DFT results

## Cu2InBS4 (space group I-4), antimony at the sulfur position, 1 in 20
DFT (r2SCAN) results
net magnetic moment of the simulation cell (spin only): 1 Bohr magnetons
largest on-site spin moment: 0.128 Bohr magnetons

## Co3PdNi2 (space group P4/mmm), (110) slab, 7.1 Å film
HISS results
calculated band gap: 0.00 eV

## V9Mo2 (space group C2/m), (110) slab, 4.0 Å film
DFT (r2SCAN) results
vacuum work function: 4.00 eV

## Li2CuAsS4 (space group I-42m), antimony at the sulfur position, 1 in 20
DFT (r2SCAN) results
substitutional energy: 2.17 eV